First-principles data

Task: estimate the r2SCAN ΔSCF on r2SCAN+rVV10 geometries result for a surface Al atom (bonded to H and 3 N; level with the adsorbate-free surface's top heavy atom) beside intact adsorbed SiHCl3 on bare AlN(10-10) (coverage 1.08 per nm²) (remark: its lab check passed, but had no case like this; partly dissociated, with a bond stretched by over 18%; at best metastable, as a reacted form is lower).
Answer: XPS chemical shift of Al 2p3/2 from the substrate component 1.19 eV, Al 2p3/2 XPS shift due to initial-state effects, measured from the substrate's own peak 1.13 eV and core-hole screening contribution to the Al 2p3/2 BE shift relative to the substrate signal 0.06 eV

Task: estimate the PBEsol ΔSCF on r2SCAN+rVV10 geometries result for a surface Al atom (bonded to 4 O, and to O of the adsorbate; 1.8 Å below the adsorbate-free surface's top heavy atom) beside intact adsorbed Hf(OiPr)4 on amorphous Al2O3 with 7.2 OH per nm² (coverage 0.45 per nm²) (remark: its lab check passed, but had no case like this; one small patch, and a learned potential made the glass; the surface is metastable, as it has a lower form).
Answer: XPS chemical shift of Al 2p3/2 from the substrate component 0.28 eV